Calculated properties

At the r2SCAN meta-GGA level, Ba3Nb2O7 in I4/mmm shows a colour CIELAB (L*) of 24, a colour CIELAB (a*) of 43, a colour CIELAB (b*) of -14 and a colour CIELAB (C*) of 45.
At the r2SCAN meta-GGA level, BaRh₄As₁₂ in Im3̄ shows an absorption of a small sphere in water (400 to 700 nm) of 5.8 μm²/μm³ and an absorption of a small sphere in water (700 to 1350 nm) of 4.9 μm²/μm³.
At the r²SCAN+rVV10 level, C₁₈H₁₄MnN₈O₄ in P1̄ shows a distance to the next valence band of its spin of 0.08 eV and a distance to the valence top of the other spin of 0.80 eV.
At the r2SCAN meta-GGA level, NbFe₄Ni₁₅ in P4/mmm shows a states at the Fermi level per eV per atom of its element (Nb 4d) of 0.34, a states at the Fermi level per eV per atom of its element (Fe 3d) of 0.29 and a states at the Fermi level per eV per atom of its element (Ni 3d) of 0.58.